DFT results

Calculations on CsI2 in #12 with r²SCAN yield a shortest distance from I to its first shell of neighbours of 2.883 Å and a longest distance from I to its first shell of neighbours of 3.295 Å. Calculations on I in #13 with rVV10 yield a shortest distance from I to its first shell of neighbours of 3.005 Å and a longest distance from I to its first shell of neighbours of 3.005 Å.